Simulation summary

## cerium-doped rutile GeO2 (P42/mnm), 6.25% Ge-site substitution, 2.2×10²¹ cm⁻³, neutral dopants repeated periodically, r2SCAN lattice constants of the undoped host, site symmetry mmm (D_2h), SOC neglected
LAK on r2SCAN geometries results
remark: not checked against measurements; another form is close in energy, and other methods may prefer it
calculated second-lowest gap impurity band, mean position relative to the valence band maximum: 3.14 eV
calculated minimum energy of the second-lowest defect band within the gap, measured from the valence-band edge: 3.13 eV
calculated top of the second-lowest impurity band in the gap above the valence band edge: 3.15 eV
occupation of the second in-gap impurity band counted up from the lowest: 0.0 %
Ce projection of the second impurity band up from the bottom of the gap: 97 %
Ce-neighbor share of the second-lowest in-gap impurity band: 2 %

## 3C-SiC (F-43m) with Pb on 3.12% of the C sites (1.5×10²¹ cm⁻³), periodic array of neutral dopants, at the undoped r2SCAN lattice, no spin-orbit coupling
LAK on r2SCAN geometries results
remark: not checked against measurements; the valence band edge is ill-defined
calculated second-lowest gap impurity band, mean position relative to the valence band maximum: 1.09 eV
calculated minimum energy of the second-lowest defect band within the gap, measured from the valence-band edge: 0.96 eV
calculated top of the second-lowest impurity band in the gap above the valence band edge: 1.30 eV
occupation of the second in-gap impurity band counted up from the lowest: 100 %
Pb projection of the second impurity band up from the bottom of the gap: 31 %
Pb-neighbor share of the second-lowest in-gap impurity band: 21 %

## 4H polytype of SiC (P6₃mc) with cadmium substituted for 6.25% of its carbon atoms (3.0×10²¹ dopants per cm³), ordered neutral h-site dopants, 4 Si neighbors, undoped-host lattice (r2SCAN), site sym. 3m, w/o SOC
DFT-r2SCAN results
remark: not checked against measurements; the structure may be peculiar to so small a cell; another form is close in energy, and other methods may prefer it
calculated second-lowest gap impurity band, mean position relative to the valence band maximum: 2.19 eV
calculated minimum energy of the second-lowest defect band within the gap, measured from the valence-band edge: 1.82 eV
calculated top of the second-lowest impurity band in the gap above the valence band edge: 2.43 eV
occupation of the second in-gap impurity band counted up from the lowest: 99 %
Cd projection of the second impurity band up from the bottom of the gap: 29 %
Cd-neighbor share of the second-lowest in-gap impurity band: 28 %